With rev-vdW-DF2, we obtain for In₄As₃N (Pm3̄m) (remark: doubtful: the cell and its end members may not have kept one structure) an energy relative to the composition-weighted average of InN and InAs in their Fm3̄m forms of 267.6 meV per atom.